* gas-phase ligand exchange Ti(CH3)2Cp2 + AlH3 → TiH(CH3)2Cp + AlH2Cp: PBE0-D3(BJ)//ωB97X-D3(BJ) (remark: not checked against measurements) 298 K enthalpy of the transition structure for elementary step 2 of 2 on the singlet PES relative to infinitely separated reactants 6.2 kJ/mol
* the gas-phase ligand exchange PtH(CH3)2Cp + AlH3 → PtH2(CH3)Cp + AlH2(CH3): PBE0-D3(BJ)//ωB97X-D3(BJ) (remark: not checked against measurements) 298 K enthalpy of the transition structure for elementary step 2 of 2 on the singlet PES relative to infinitely separated reactants -29.7 kJ/mol
* the gas-phase ligand exchange Co(CH2CHCH2)(CO)3 + SiCl4 → CoCl(CO)3 + SiCl3CH2CHCH2: r²SCAN-D4//ωB97X-D3(BJ) (ωB97X-V for some structures) (remark: not checked against measurements) 298 K enthalpy of the transition structure for elementary step 2 of 2 on the singlet PES relative to infinitely separated reactants 206.7 kJ/mol
* gas-phase proton-transfer reaction Pt(OH)F5 + H2O → Pt(OH)2F4 + HF: ωB97M-V//ωB97X-D3(BJ) (remark: this method missed its lab check on activation energies; strong spin-orbit coupling is left out) enthalpy of the activated complex at 298 K relative to the separated-reactant asymptote (triplet route, elementary step 2 of 2) 18.3 kJ/mol